First-principles data

[vdW-DF-cx] BaSrHf3S8 (Cm) (remark: doubtful: it includes the strain energy of another functional's geometry): mixing energy relative to Sr2Hf3S8 and Ba2Hf3S8 in the C2/m structure = 3.830 meV per atom